Simulation summary

With r²SCAN, we obtain for a (110)-oriented surface of wurtzite-derived Zn$_{2}$PN$_{3}$ (top layer half a layer of Zn, then N, from the bulk band edges) a valence band maximum below the vacuum level of 5.92 eV.
Calculations on a (001)-oriented surface of TaLaBa$_{2}$O$_{6}$ (C2/m) (top layer half a layer of La, then O, from the bulk band edges) with r²SCAN yield a valence band maximum below the vacuum level of 3.21 eV.
With HSE, we obtain for a (100)-oriented surface of SbOF$_{3}$ (P$\bar{1}$) (top layer F, then F and F, from the bulk band edges) a valence band maximum below the vacuum level of 11.12 eV.
With HSE, we obtain for a (010)-oriented surface of CaH$_{2}$P$_{2}$O$_{7}$ (C2/c) (top layer 2 H, then 2 O and 2 O, from the bulk band edges) a valence band maximum below the vacuum level of 9.30 eV.